Computed values

N₃NbSiZr (P3m1) was studied in MACE-MPA-0 (machine-learned potential), where its shear modulus (Hill average) equals 122.1 GPa, its Young's modulus (Hill average) equals 319.6 GPa, its elastic constant C11 equals 411.4 GPa, its elastic constant C12 equals 214.3 GPa, its elastic constant C13 equals 191.2 GPa and its elastic constant C33 equals 503.2 GPa.